First-principles data

1. C9H13NOS2 (space group P21/m, #11): r2SCAN+rVV10 shifted to the HSE06 gap long-wavelength refractive index 1.79, high-frequency dielectric constant 3.22, real part of the complex refractive index at 589 nm 1.84, optical birefringence (λ → ∞) 0.314, birefringence (λ = 589 nm) 0.373, Abbe number 20